Simulation summary

PBE-D3 gives chabazite-type SiO2 with 1 bridging CF2 groups a stiffness under even strain of 39.2 GPa, a static permittivity of 2.98 and a binding of H2O of 38.7 kJ/mol.